- CdP4 (cadmium tetraphosphide) (space group P21/c, monoclinic): PBEsol (remark: without LO-TO splitting) highest optical phonon frequency at Γ 469 cm^-1